compound	space group	system	functional	remark	result
rupture of the Si–O bond of the HSQ model compound SiH<sub>2</sub>(OH)–OSiH<sub>3</sub> by the HF<sub>2</sub>⁻ anion in aqueous media	-	3 further explicit waters, etchant at 1 mol/L, associative path	ωB97M-V/C-PCM//B3LYP-D4	this method missed its lab check; the change with temperature is unreliable	log10 of the Eyring rate constant per bond (s⁻¹) at 80 °C and 1 M etchant 4.9
tetragonal SnO<sub>2</sub> (P42/mnm) doped with 8.6×10²⁰ cm⁻³ Cl (1.56% of the O sites)	-	periodic array of neutral dopants, at the undoped r2SCAN lattice, site symmetry mm2, no spin-orbit coupling	HSE06 on r2SCAN geometries	this method missed its lab check; another form is close in energy, and other methods may prefer it	Fermi level relative to the valence band maximum 3.887 eV; shift of the absorption edge to higher energy 1.226 eV; optical m* for n-type carriers 0.358 m0; Drude plasma frequency 1.82 eV
amorphous InGaZnO4 of low density (4.75 g/cm³)	-	In atom (bonded to 6 O at 2.13 to 2.43 Å), defect-free, quenched sample 3	HSE06 on r2SCAN geometries	such values missed their lab check, which had only other elements; a learned potential made the glass; the sign means little, as η is near 1	indium-115 quadrupolar coupling C_Q 101 MHz
reaction of Br<sub>2</sub> with Si(OH)<sub>3</sub>(SiH<sub>3</sub>) in water to give SiBr(OH)<sub>3</sub> and SiH<sub>3</sub>Br	-	undissociated molecules at 1 mol/L in pure water, no explicit solvent	PBE0-D3(BJ)/SMD//B3LYP-D4	checked against only a few measurements	G(products) − G(reactants) at 25 °C -288.0 kJ/mol
Mo monomer on Co(0001) with a quarter of the first-layer atoms replaced by Au	-	-	transition-state theory on RPBE	not checked against measurements; functionals disagree on its spin; the added element's arrangement is assumed; the prefactor is assumed, and may be tenfold off	single-path rate of place exchange between adatom and surface atom at 25 °C 1.2e-06 s⁻¹; single-path rate of place exchange between adatom and surface atom at 100 °C 0.0066 s⁻¹; single-path rate of place exchange between adatom and surface atom at 250 °C 120 s⁻¹; single-path rate of place exchange between adatom and surface atom at 400 °C 29000 s⁻¹
H loss step SiHN(C(CH<sub>3</sub>)(NCH<sub>3</sub>))(CH<sub>3</sub>)* → SiN(C(CH<sub>3</sub>)(NCH<sub>3</sub>))(CH<sub>3</sub>)* + H* on the Si-terminated RhSi(011) slab (MnP prototype, cell axes b < a < c)	-	-	rev-vdW-DF2	-	Si–H distance in the transition state, breaking bond 1.96 Å; modulus of the imaginary harmonic frequency of the transition structure on a rigid slab 460 cm⁻¹; Bader charge on the adsorbate in the transition state (net) -0.22 e; ZPE correction to the forward barrier -0.09 eV
hexagonal La<sub>2</sub>O<sub>3</sub>	P-3m1	interstitial B, in the growth that favours it most, with chemical potentials relative to the elements of -0.4 eV for B	r2SCAN with HSE06 band edges	a lower state may be missing; not checked against measurements	ΔH<sub>f</sub> (E<sub>F</sub> = E<sub>VBM</sub> + E<sub>g</sub>/2) -0.18 eV
reaction IrCp(CO)2(g) + 5 HCOOH(g) → Ir(s) + 12 CO(g) + 15/2 H2(g)	-	-	r2SCAN+rVV10//rev-vdW-DF2	this method missed its lab check, putting depositions too far uphill	ZPE-uncorrected reaction energy (electronic energies only) 13.96 eV; free energy change of the reaction at 200 °C, 1 bar of each gas 2.90 eV; free energy change of the reaction at 300 °C, 1 bar of each gas 1.03 eV; free energy change of the reaction at 400 °C, 1 bar of each gas -0.85 eV
otherwise H-terminated Si(001)-(2×1) with rebonded SB steps	-	reaction SiH3CH3(g) → SiH3* + CH3* (dissociative adsorption) at two neighbouring rebonded atoms at a step's foot (bare Si and bare Si), 4.73 nm² cell	HSE06-D3(BJ)//r2SCAN+rVV10	r2SCAN+rVV10 missed its lab check on barriers	E<sub>a</sub> (relative to the adsorbed state) 0.96 eV; apparent activation energy (TS relative to the separated reactants) 0.52 eV; activation energy for the back reaction 3.18 eV; overall activation energy, largest rise from any state to a later one 0.96 eV
reaction of H<sub>2</sub>O<sub>2</sub> with Zr(OH)<sub>3</sub>(OZrF<sub>3</sub>) in water to give ZrF<sub>3</sub>(OOH) and Zr(OH)<sub>4</sub>	-	undissociated molecules at 1 mol/L in pure water, no explicit solvent	ωB97M-V/SMD//B3LYP-D4	checked against only a few measurements	G(products) − G(reactants) at 25 °C 8.0 kJ/mol; E<sub>el</sub>(products) − E<sub>el</sub>(reactants) 20.0 kJ/mol
amorphous SiO2	-	reaction Si-O + H2O → Si-OH + H-O of one molecule with one Si-O bond, at one 1.62 Å bond picked as typical, with the attacked Si bonded to 4 O, and the leaving O to 2 Si at an angle of 128° to the bond	r2SCAN on r2SCAN+rVV10 geometries	not checked against measurements; a learned potential made the glass	reactant complex energy with respect to the isolated molecule and the empty glass -0.19 eV
oxygen-deficient antipolar Pbca Hf<sub>0.5</sub>Zr<sub>0.5</sub>O<sub>2</sub> with cation fractions of 6.25% Y and 6.25% Ga compensated by vacancies at 3.12% of the oxygen positions	-	stress-free, one quasi-random Hf14Zr14Y2Ga2O62 cell	DFT-LDA	not checked against measurements	calculated electronic band gap (counting any defect levels) 3.63 eV
Hf-for-Nb substitution at a (11-20)-plane 180° domain wall in the R3c phase of LiNbO<sub>3</sub>	-	the Y wall, charge -1, defect at (0, 0, 0) of the non-polar parent's rhombohedral cell, one defect per 82 Å² of wall	HSE06 on r2SCAN+rVV10 geometries	not checked against measurements	activation energy for motion of an equal area of pristine domain wall 0.219 eV
aqueous cleavage of the Si-C bond of SiF-CH2 at a corner of the cage Si4(CH2)6, whose other corners bear H (a cluster model of SiC) by acid hydrolysis with H3O⁺	-	3 further explicit waters, etchant at 1 mol/L, direct path with no adduct	r2SCAN-D4/SMD//B3LYP-D4	this method missed its lab check; probably too high, as the hydronium must stay beside the bond	Gibbs free energy of the reactant complex relative to the separated reactants at 25 °C 33.7 kJ/mol; Gibbs energy of the transition state relative to the separated reactants (Si-O forms, Si-C breaks and 4 H transfers, 25 °C) 180.3 kJ/mol; relative Gibbs energy of the post-reaction complex (25 °C, separated reactants as zero) -35.8 kJ/mol
gaseous SiMe3(OPh)⁺	-	doublet, cation of: trimethyl(phenoxy)silane	ωB97X-D3(BJ)	-	center-to-ligand Si-C separation 1.851 Å; d(Si–O) 1.779 Å; smallest angle subtended at silicon by two bonded carbon atoms 114 degrees; θ<sub>max</sub>(C–Si–C) 115 degrees; minimum C-Si-O angle 101 degrees; largest carbon–silicon–oxygen bond angle 106 degrees
surface step CH<sub>3</sub>N(CH<sub>3</sub>)CHO* + O* → CH<sub>3</sub>N(CH<sub>3</sub>)CO* + OH* on the (111) face of copper	-	-	rev-vdW-DF2	-	C–H distance in the transition state, breaking bond 1.40 Å; H···O distance in the TS geometry (bond making) 1.24 Å; modulus of the imaginary harmonic frequency of the transition structure on a rigid slab 1300 cm⁻¹; Bader charge on the adsorbate in the transition state (net) -1.01 e; ZPE correction to the forward barrier -0.17 eV